Calculated properties

compound	space group	theory	result
BaNi₂Rh	Pmmn	r²SCAN	Vzz at the Ba nucleus -17.1 ×10²¹ V/m²; quadrupole asymmetry parameter for barium 0.03; Ba quadrupolar coupling constant CQ (absolute value) 97.7 MHz; highest ν_NQR(Ba) 48.9 MHz; Vzz at the Ni nucleus -3.79 ×10²¹ V/m²; quadrupole asymmetry parameter for nickel 0.60
Hf₄In₅Al	P4/m	r²SCAN	5d-projected local density of states at the Fermi level per eV per hafnium atom 0.81; 5s-projected local density of states at the Fermi level per eV per indium atom 0.024; 5p-projected local density of states at the Fermi level per eV per indium atom 0.15; 3p-projected local density of states at the Fermi level per eV per aluminum atom 0.19
TaPt9Sn2	P4/mmm	r²SCAN	imaginary dielectric function ε2 (interband only) at 3 eV 21; imaginary dielectric function ε2 (interband only) at 5 eV 8.7
SrCaPd₄In₂	P6̄m2	r²SCAN	elastic stiffness C11 129 GPa; elastic stiffness C12 63.4 GPa; elastic stiffness C13 27.0 GPa; elastic stiffness C33 59.9 GPa; elastic stiffness C44 23.7 GPa
C4H14Al2N2O10P2	P21/c	r²SCAN with spin–orbit coupling	valence-band spin-splitting energy 0.00 meV; VB spin-splitting coefficient α 0.00 eV Å; SOC-induced conduction-band spin splitting 0.00 meV; spin-splitting coefficient αCB 0.00 eV Å
MnIr₂	Cm	r²SCAN	3d-projected local density of states at the Fermi level per eV per manganese atom 0.35; 5d-projected local density of states at the Fermi level per eV per iridium atom 0.69
LiScC	F4̄3m	r²SCAN	average electron effective mass 0.87 m₀
AgUI₆	P3̄1m	r²SCAN+rVV10	shortest U–I bond length 2.93 angstrom; shortest Ag–I bond length 3.00 angstrom